First-principles data

[r2SCAN+D4] ordered Cd0.75Hg0.25S0.75Se0.25 (Cm, monoclinic), (010) surface plane, 10.4 Å thick film: ionization energy = 6.06 eV
[r2SCAN+SOC] nickel(II) tungstate (NiWO4) (P2_1/c, monoclinic), (001) surface plane, 5.0 Å thick film: ionization energy = 6.97 eV
[DFT (LDA)] SnPbS2 (P2_1/c, monoclinic), 2D sheet, thickness of 3 layers: ionization energy = 4.76 eV
[HSE03] CdBaO2 (Pnma, orthorhombic), (001) surface plane, 11.9 Å thick film: ionization energy = 5.89 eV